First-principles data

| formula | space group | expt. | method | remark | energy of formation [eV per atom] |
|---|---|---|---|---|---|
| TiW4 | C2/m | - | PET-OMat-S (machine-learned potential) | - | -0.1 |
| ZrV4N5 (zirconium vanadium nitride) | I4/mmm, #139 | - | PET-OMat-S (machine-learned potential) | - | -1.1 |
| Sc2O2Te | I4/mmm, #139 | - | DFT-PBE | - | -2.7 |
| intermetallic Cd3Al | P4/mmm, #123 | - | DFT-PBE | - | 0.1 |
| TaNb2N3 | P-3m1 | - | DFT-PBE | doubtful: it includes the strain energy of another functional's geometry | -1.0 |
| intermetallic PdFe2 | C2/m, #12 | - | revTPSS | not the ground state; doubtful: it includes the strain energy of another functional's geometry | 0.1 |
| NbS2 (niobium sulfide) | I4_1/a, #88 | NbS2 (phase not stated): formation enthalpy -356 kJ/mol (298.15 K) | DFT-PBEsol | - | -1.0 |
| TaNbN2 (tantalum niobium nitride) | P-6m2, #187 | - | PET-MAD-S 1.6 (machine-learned potential) | - | -1.3 |
| ZrSnS4 (zirconium tin sulfide) | Pc, #7 | - | DFT-r2SCAN | - | -1.0 |
| NbWS2Se2 | P-6m2 | - | PBE+D3(BJ) | - | -0.8 |
| intermetallic DyNiPb4 | Cmcm, #63 | - | DFT-PBE | - | -0.1 |
| ReSSe | P-3m1, #164 | - | PBE+D3(BJ) | - | -0.3 |
| MgGeN2 | P3m1, #156 | - | PET-OMat-S (machine-learned potential) | - | -0.4 |
| WC2SiO8 | Pm | - | DFT-r2SCAN | - | -1.2 |
| B4NPAs2 | R3m, #160 | - | DFT-PBE | - | 0.0 |
| Nb6CN2 | P-31c | - | MACE-MPA-0 (machine-learned potential) | - | -0.7 |
| intermetallic NiZn | R-3m, #166 | - | DFT-PBEsol | - | -0.2 |
| Hg4SSeTe2 | P-42m, #111 | - | DFT (LDA) | - | -0.2 |
| Mo4S3Te5 | Cm | - | DFT (LDA) | doubtful: it includes the strain energy of another functional's geometry | -0.5 |
| WP (tungsten phosphide) | P6_3mc, #186 | - | DFT-PBEsol | - | 0.1 |
| Na6ZnSb2 | C2/m | - | PET-OMAD-S (machine-learned potential) | - | -0.2 |
| Ga5AlN4As2 | P3m1, #156 | - | DFT-r2SCAN | - | -0.3 |
| Si2GeP4 | P2_1/m, #11 | - | DFT-PBE | - | 0.2 |
| Al3NAs2 | P3m1, #156 | - | DFT-PBEsol | - | -0.4 |